First-principles data

| compound | symmetry | case | method | remark | result |
|---|---|---|---|---|---|
| LaTaN2O | Pmc2_1 | - | DFT (PBEsol) | - | lowest ω_opt(Γ) (< 0 if imaginary) 74.92 cm-1; ⟨ε_∞⟩ 9.801; Tr(κ_L)/3 at 300 K 4.951 W/m·K; κ_l,avg (300 K, no isotope scattering) 4.953 W/m·K; n_∞ (orientational average) 3.131 |
| AlB4N5 | I-4 | at 8 GPa | r2SCAN meta-GGA | - | lowest ω_opt(Γ) (< 0 if imaginary) 471.3 cm-1; Tr(κ_L)/3 at 300 K 206.4 W/m·K; 300 K lattice thermal conductivity (LTC) transverse to the c axis 207.1 W/m·K; lattice thermal conductivity parallel to c (300 K) 204.9 W/m·K; κ_l,avg (300 K, no isotope scattering) 224.4 W/m·K |
| MgCuAl | Imma | - | AM05 | - | near-Fermi-level density of states (DOS, window half-width ≈ 0.4 eV) 0.260 states/eV per atom |
| LuInOSe2 | P4/nmm | - | MS1 | - | calculated direct band gap 0.979 eV |
| ZrRuAuZn | I-4m2 | - | MACE-MPA-0 (machine-learned potential) | - | lowest ω_opt(Γ) (< 0 if imaginary) 97.08 cm-1 |
| MnGa2Sn6 | P-62m | - | DFT (PBEsol) | not the ground state | largest single-site spin moment (m_max) 2.496 Bohr magnetons |
| Sr6Te5Se | C2/m | - | HSE06 hybrid DFT | - | ΔH_f -1.99 eV/atom |
| CuInSSe | Cc | - | r2SCAN meta-GGA | doubtful: the gap is so narrow that the bands may be inverted | conduction-band effective mass 0.06 m0 |
| Cd2Zn3Se5 | Imm2 | - | r2SCAN meta-GGA | - | ΔH_f -0.80 eV/atom |
| NaAgZnSnS4 | I-4 | - | r2SCAN meta-GGA | - | ε(0) 8.1 |
| L12 CrPd3 | - | sheared by +2.25% between the [110] and [001] axes | r²SCAN+rVV10 | not the ground state | near-Fermi-level density of states (DOS, window half-width ≈ 0.2 eV) 1.336 states/eV per atom; mean magnitude of the group velocity on the Fermi surface 2.757 10⁵ m/s; spin polarization near the Fermi level 50.22 %; largest single-site spin moment (m_max) 3.394 Bohr magnetons; total energy per atom referenced to zero strain 2.068 meV atom⁻¹; τ 2.058 GPa |
| SrHfSb | I4/mmm | - | HSE06 hybrid DFT | - | near-Fermi-level density of states (DOS, window half-width ≈ 0.2 eV) 0.580 states/eV per atom; modulus of rigidity (Hill average) 30.52 GPa; Hill Young's modulus E_H 74.67 GPa; C11 92.96 GPa; C12 42.62 GPa; C13 28.95 GPa |